Computed values

When CaZn$_{2}$As$_{2}$ (space group P$\bar{3}$m1, #164) is calculated with r²SCAN, the incompressibility is 65 GPa. When BaS$_{3}$ (space group P$\bar{4}$2$_{1}$m, #113) is calculated with r²SCAN, the incompressibility is 38 GPa. When Sb$_{10}$Se$_{3}$ (space group R$\bar{3}$m, #166) is calculated with r2SCAN+rVV10, the incompressibility is 38 GPa. When ZrTi$_{2}$Sb (space group Cmcm, #63) is calculated with r²SCAN, the incompressibility is 117 GPa. When Sr2MgNi16 (space group R3m) is calculated with r²SCAN, the incompressibility is 133 GPa. When TlIn$_{3}$Se$_{4}$ (space group I422, #97) is calculated with r²SCAN, the incompressibility is 28 GPa. We ran r²SCAN on ZrCuSiAs (space group P4/nmm, #129) and found that its incompressibility is 133 GPa. We ran r²SCAN on Hf2BN (space group Cmcm) and found that its incompressibility is 231 GPa.